First-principles data

NiAgCu2 [I4/mmm], (100) surface, 7.5 Å film | WC (remark: doubtful: it includes the strain energy of another functional's geometry) | surface energy: 1.9 J/m2
Ga$_2$Al$_3$P$_5$ (gallium aluminum phosphide) [C2, No. 5], (100) facet, 12.9 Å thick layer | PET-OMAD-S+D3(BJ) (machine-learned potential) | surface energy: 1.8 J/m2
MgNi$_2$H$_3$ (magnesium nickel hydride) [Cmce, No. 64], (110) facet, 9.9 Å thick layer | r²SCAN+rVV10 (remark: doubtful: it includes the strain energy of another functional's geometry) | surface energy: 1.3 J/m2
Sc$_2$AgGa intermetallic [P4/mmm, No. 123], (110) facet, 9.3 Å thick layer | DFT (LDA) (remark: doubtful: it includes the strain energy of another functional's geometry) | surface energy: 1.4 J/m2
TiTaNb2N4 [P4mm], (110) surface, 8.6 Å film | DFT (r2SCAN) | surface energy: 1.4 J/m2
TiW$_6$ intermetallic [R-3, No. 148], (11-20) facet, 17.6 Å thick layer | optB88-vdW (remark: doubtful: it includes the strain energy of another functional's geometry) | surface energy: 3.6 J/m2
VPt$_3$ intermetallic [P2$_1$/m, No. 11], (001) facet, 8.9 Å thick layer | DFT (r2SCAN) (remark: doubtful) | surface energy: 1.8 J/m2
Ta$_2$MoCo intermetallic [P4/mmm, No. 123], (110) facet, 4.5 Å thick layer | MACE-MPA-0 (machine-learned potential) | surface energy: 2.3 J/m2
Y$_3$Cu intermetallic [P4/mmm, No. 123], (110) facet, 12.2 Å thick layer | DFT-PBEsol | surface energy: 1.1 J/m2
delafossite cuprous aluminate [R-3m, No. 166], (11-20) facet, 7.1 Å thick layer | DFT-PBEsol | surface energy: 1.5 J/m2
YIr$_3$ intermetallic [C2/m, No. 12], (100) facet, 4.3 Å thick layer | optPBE-vdW (remark: doubtful: it includes the strain energy of another functional's geometry) | surface energy: 2.1 J/m2
MgAgCl$_3$ (magnesium silver chloride) [P2$_1$/m, No. 11], (010) facet, 13.0 Å thick layer | HISS (remark: doubtful: it includes the strain energy of another functional's geometry) | surface energy: 0.2 J/m2
CdSnS$_2$ (cadmium tin sulfide) [P6$_3$mc, No. 186], (10-10) facet, 14.1 Å thick layer | PET-MAD-S 1.6 (machine-learned potential) (remark: doubtful: the cells may differ in a second way, such as a distortion that only some of them made, so their differences needn't come from the stated change) | surface energy: 0.1 J/m2
Ni3Al [P63/mmc], (10-10) surface, 8.7 Å film | hybrid DFT (HSE06) (remark: doubtful: it includes the strain energy of another functional's geometry) | surface energy: 1.8 J/m2
Y$_2$PdAs$_2$ (yttrium palladium arsenide) [P6$_3$mc, No. 186], (10-10) facet, 11.0 Å thick layer | PET-OMat-S (machine-learned potential) | surface energy: 1.4 J/m2
Ti$_4$InGa intermetallic [C2/m, No. 12], (100) facet, 13.5 Å thick layer | r²SCAN+SOC | surface energy: 2.3 J/m2
Zr$_2$VFe$_3$ intermetallic [P6$_3$/mmc, No. 194], (10-10) facet, 13.0 Å thick layer | MACE-MPA-0 (machine-learned potential) | surface energy: 2.4 J/m2
Fe2Ni [Pnma], (001) surface, 11.3 Å film | BEEF-vdW (remark: doubtful: it includes the strain energy of another functional's geometry) | surface energy: 2.3 J/m2
RuRh2Pt6 [C2/m], (010) surface, 3.9 Å film | DFT (r2SCAN) | surface energy: 2.3 J/m2
Mg3Au2In [P4/mmm], (101) surface, 12.5 Å film | DFT (LDA) (remark: doubtful: it includes the strain energy of another functional's geometry) | surface energy: 1.1 J/m2
PtAu$_3$In$_2$ intermetallic [C2/m, No. 12], (100) facet, 19.0 Å thick layer | OFR2 (remark: doubtful: it includes the strain energy of another functional's geometry) | surface energy: 1.0 J/m2
NbNi$_4$P$_2$ (niobium nickel phosphide) [P4$_2$/mnm, No. 136], (001) facet, 7.0 Å thick layer | hybrid DFT (HSE06) (remark: doubtful: it includes the strain energy of another functional's geometry) | surface energy: 2.2 J/m2
Sr$_2$PtAl intermetallic [R3m, No. 160], (11-20) facet, 8.7 Å thick layer | DFT-PBEsol | surface energy: 0.7 J/m2
LaRhPdSbAs [P4/nmm, No. 129], (100) facet, 4.5 Å thick layer | SevenNet-0 (machine-learned potential) | surface energy: 0.7 J/m2
SrY$_2$S$_3$ (strontium yttrium sulfide) [P-3m1, No. 164], (11-20) facet, 5.9 Å thick layer | DFT (r2SCAN) | surface energy: 1.1 J/m2
Pt$_4$AuCu intermetallic [P4/mmm, No. 123], (110) facet, 5.9 Å thick layer | PET-OMat-S (machine-learned potential) | surface energy: 1.7 J/m2
BaCuPS4 [I-4], (100) surface, 6.8 Å film | hybrid DFT (HSE06) | surface energy: 0.1 J/m2
Zr$_2$PtSi$_2$ (zirconium platinum silicide) [Immm, No. 71], (100) facet, 3.8 Å thick layer | DFT-PBEsol | surface energy: 2.4 J/m2
LaIrZn intermetallic [P-6m2, No. 187], (11-20) facet, 4.3 Å thick layer | PET-OMat-S (machine-learned potential) | surface energy: 0.7 J/m2
CaIrGaAl intermetallic [C2/m, No. 12], (001) facet, 14.2 Å thick layer | hybrid DFT (HSE06) (remark: doubtful: it includes the strain energy of another functional's geometry) | surface energy: 1.1 J/m2
Rb2CuCl2Br2 [Cmce], (001) surface, 7.1 Å film | PET-OMat-S (machine-learned potential) | surface energy: 0.1 J/m2
Pt3Te2 [R32], (0001) surface, 10.6 Å film | PET-MAD-S 1.6 (machine-learned potential) | surface energy: 0.9 J/m2